DFT results

The (0001) surface plane of TiVC (R-3m) was studied in r²SCAN, where its work function equals 4.68 eV. The (001) surface plane of Rb<sub>3</sub>Sc<sub>8</sub>S<sub>12</sub> (C2/m) was studied in r2SCAN+rVV10, where its work function equals 2.28 eV. Within r²SCAN, the (331) surface plane of Ru<sub>2</sub>FeSn (Fm-3m) is found to have a work function of 4.36 eV. Within r²SCAN, the (110) surface plane of Sc<sub>2</sub>ON (P4/mmm) is found to have a work function of 1.45 eV. Within r²SCAN, the (0001) surface plane of Ti<sub>2</sub>AgC (P-3m1) is found to have a work function of 3.49 eV. The (21-30) surface plane of Zr<sub>2</sub>W<sub>3</sub>Re (P6<sub>3</sub>/mmc) was studied in r²SCAN, where its work function equals 3.93 eV. Within r²SCAN, the (001) surface plane of KCu<sub>5</sub>Si<sub>3</sub> (Cmcm) is found to have a work function of 2.40 eV. The (111) surface plane of Ac<sub>3</sub>AgS<sub>2</sub> (Cmcm) was studied in r2SCAN+rVV10, where its work function equals 2.44 eV.